Computed values

According to r2SCAN+rVV10, CsTl2Br3 [P-3m1] has a density of 6.42 g/cm3, an energy relative to the most stable decomposition products of 13 meV/atom and a cohesive energy of 2.96 eV atom⁻¹.

At the r2SCAN+rVV10 level, Na$_2$NiO$_2$ [C2/m] shows a density of 3.98 g/cm3, an energy relative to the most stable decomposition products of 9 meV/atom and a cohesive energy of 3.98 eV atom⁻¹.

According to DFT (r2SCAN), Ta14Re2PdSe2 [I4/mmm] has a density of 15.46 g/cm3, an energy relative to the most stable decomposition products of 32 meV/atom, a cohesive energy of 7.44 eV atom⁻¹ and an electronic DOS g(E$_F$) of 0.49 per eV per atom.

At the r2SCAN+rVV10 level, magnesium iodide (MgI$_2$) [Fd$\bar{3}$m] shows a density of 4.50 g/cm3, an energy relative to the most stable decomposition products of -653 meV/atom and a cohesive energy of 2.80 eV atom⁻¹. Measurements on MgI2 (P-3m1) find a cohesive energy of 174.3 kcal/mol (298 K). Measurements on MgI2 (hexagonal, P-3m1) find a density of 4.43 g/cm³.

According to DFT (r2SCAN), CsPt4Si4 [I4/m] has a density of 9.86 g/cm3, a cohesive energy of 5.26 eV atom⁻¹ and an electronic DOS g(E$_F$) of 0.231 per eV per atom.

According to r2SCAN+rVV10, Rb$_3$Na$_3$Gd$_2$Br$_{12}$ [P1] has a density of 4.04 g/cm3, an energy relative to the most stable decomposition products of 20 meV/atom and a cohesive energy of 3.61 eV atom⁻¹.

At the r2SCAN+D4 level, IrSe$_2$Br [Pca2$_1$] shows a density of 8.14 g/cm3.

At the DFT (r2SCAN) level, NaOsF$_6$ [Fm$\bar{3}$m] shows a density of 3.79 g/cm3, an energy relative to the most stable decomposition products of 7 meV/atom and a cohesive energy of 4.15 eV atom⁻¹.

At the r2SCAN+rVV10 level, gallium tantalate (GaTaO$_4$) [Pc] shows a density of 8.60 g/cm3, an energy relative to the most stable decomposition products of 27 meV/atom and a cohesive energy of 6.51 eV atom⁻¹.

At the DFT (r2SCAN) level, MgNbCo$_2$ [Fm$\bar{3}$m] shows a density of 7.00 g/cm3, an energy relative to the most stable decomposition products of 13 meV/atom, a cohesive energy of 4.45 eV atom⁻¹ and an electronic DOS g(E$_F$) of 0.35 per eV per atom.

According to DFT (r2SCAN), rubidium chlorate (RbClO$_3$) [R3m] has a density of 3.24 g/cm3, an energy relative to the most stable decomposition products of 97 meV/atom and a cohesive energy of 2.92 eV atom⁻¹. Measurements on RbClO3 (R3m) find a density of 3.19 g/cm³ (given as specific gravity).

According to r2SCAN+rVV10, LiLa2RuO6 [R-3] has a density of 6.72 g/cm3, an energy relative to the most stable decomposition products of 6 meV/atom and a cohesive energy of 6.15 eV atom⁻¹.

According to DFT (r2SCAN), schreibersite (triiron phosphide) has a density of 7.25 g/cm3, an energy relative to the most stable decomposition products of -25 meV/atom, a cohesive energy of 4.61 eV atom⁻¹ and an electronic DOS g(E$_F$) of 0.48 per eV per atom. In experiments on Fe3P (I-4), the density is 7.11 g/cm³ (Fe3P type).

According to DFT (r2SCAN), KTiO2 [R-3m] has a density of 3.93 g/cm3, an energy relative to the most stable decomposition products of 103 meV/atom, a cohesive energy of 5.39 eV atom⁻¹ and an electronic DOS g(E$_F$) of 0.22 per eV per atom.

At the DFT (PBE) level, Hf$_3$IrPt$_2$Sn$_3$ [I$\bar{4}$m2] shows a density of 12.53 g/cm3, an energy relative to the most stable decomposition products of 0 meV/atom, a cohesive energy of 6.11 eV atom⁻¹ and an electronic DOS g(E$_F$) of 0.73 per eV per atom.

According to DFT (PBEsol), TiGa [Cmcm] has a density of 6.26 g/cm3 and an electronic DOS g(E$_F$) of 0.74 per eV per atom.

At the DFT (PBE) level, Cs$_2$AuAs [Cmcm] shows a density of 5.77 g/cm3, an energy relative to the most stable decomposition products of -111 meV/atom and a cohesive energy of 2.36 eV atom⁻¹.

At the r2SCAN+rVV10 level, Cs$_2$CdMn$_2$S$_4$ [P4$_2$/nnm] shows a density of 4.26 g/cm3, an energy relative to the most stable decomposition products of 85 meV/atom and a cohesive energy of 3.62 eV atom⁻¹.

At the DFT (PBE) level, lutetium tungstate (Lu$_2$W$_3$O$_{12}$) [P$\bar{4}$] shows a density of 5.00 g/cm3, an energy relative to the most stable decomposition products of 84 meV/atom and a cohesive energy of 6.78 eV atom⁻¹.

At the r2SCAN+U level, Rb$_2$NaMoF$_6$ [P4/mmm] shows a density of 4.15 g/cm3 and an energy relative to the most stable decomposition products of 66 meV/atom. Experimentally, Rb2NaMoF6 (elpasolite, Fm-3m) has a density of 4.13 g/cm³ (powder).

At the DFT (r2SCAN) level, SrPt$_2$As$_2$ [P2$_1$/c] shows a density of 10.41 g/cm3, a cohesive energy of 4.63 eV atom⁻¹ and an electronic DOS g(E$_F$) of 0.56 per eV per atom.

At the DFT (r2SCAN) level, Ca$_3$NbN$_3$ [Cmcm] shows a density of 3.55 g/cm3, an energy relative to the most stable decomposition products of 5 meV/atom and a cohesive energy of 5.07 eV atom⁻¹.

According to DFT (r2SCAN), LaGa$_2$Ge$_2$ [I4/mmm] (NSP calculation) has a density of 6.57 g/cm3, a cohesive energy of 3.83 eV atom⁻¹ and an electronic DOS g(E$_F$) of 0.523 per eV per atom.

At the DFT (r2SCAN) level, Y2NiGe3 [P6/mmm] shows a density of 6.42 g/cm3, an energy relative to the most stable decomposition products of 3 meV/atom, a cohesive energy of 4.91 eV atom⁻¹ and an electronic DOS g(E$_F$) of 0.33 per eV per atom.

At the r2SCAN+rVV10 level, CsUTiTe$_5$ [Pmma] shows a density of 6.52 g/cm3, an energy relative to the most stable decomposition products of -26 meV/atom, a cohesive energy of 4.05 eV atom⁻¹ and an electronic DOS g(E$_F$) of 0.29 per eV per atom.

According to r2SCAN+U, Rb$_2$InCrCl$_6$ [P2$_1$/c] has a density of 3.13 g/cm3 and an energy relative to the most stable decomposition products of 45 meV/atom.

At the r2SCAN+rVV10 level, KSnP [P$\bar{6}$m2] shows a density of 3.60 g/cm3, an energy relative to the most stable decomposition products of 17 meV/atom and a cohesive energy of 3.09 eV atom⁻¹.

According to DFT (r2SCAN), Na$_7$Li [Fm$\bar{3}$m] has a density of 0.98 g/cm3, an energy relative to the most stable decomposition products of 17 meV/atom, a cohesive energy of 1.12 eV atom⁻¹ and an electronic DOS g(E$_F$) of 0.46 per eV per atom.

According to r2SCAN+rVV10, RbCuTe$_4$ [P2$_1$2$_1$2$_1$] has a density of 5.55 g/cm3, an energy relative to the most stable decomposition products of 4 meV/atom and a cohesive energy of 2.87 eV atom⁻¹.

According to DFT (r2SCAN), AgCdP$_7$ [P321] has a density of 2.90 g/cm3, an energy relative to the most stable decomposition products of 50 meV/atom and a cohesive energy of 3.13 eV atom⁻¹.

At the optB86b-vdW level, PtTeI$_8$ [P2] shows a density of 5.91 g/cm3 and an energy relative to the most stable decomposition products of 5 meV/atom.

At the DFT (r2SCAN) level, cesium iodate (CsIO$_3$) [R3m] shows a density of 4.96 g/cm3, an energy relative to the most stable decomposition products of -84 meV/atom and a cohesive energy of 3.11 eV atom⁻¹. Experiment gives CsIO3 (cubic, Pm-3m) a density of 4.85 g/cm³.